{"formula": "InN (10-10) surface, otherwise clean", "case": "reaction NH2* → NH* + H* (decomposition of an adsorbed fragment; the group's H moves to a surface N atom that is three or more bonds from its site, and its N atom bonds to a surface In atom that is two bonds from its site) at two bonded surface atoms (In-NH2 and N-H), cell cross-section 1.61 nm² parallel to the surface", "xc": "r2SCAN+rVV10", "remark": "the surface rearranged as it relaxed", "transition-state interatomic distance of the H–N bond made in the reaction [Å]": 1.32, "transition-state interatomic distance of the N–In bond made in the reaction [Å]": 2.17, "TS bond length of the N–H bond that is cleaved [Å]": 1.39, "lower bound on the TS imaginary frequency [cm⁻¹]": 1586}